DFT results

formula; space group; theory; result
SrNi; P63/mmc; HSE03; calculated band gap E_g 0.0 eV
Ag2CuPbTe4; #121; DFT (PBEsol); lowest zone-center optical phonon frequency (negative if imaginary) 37.24 cm-1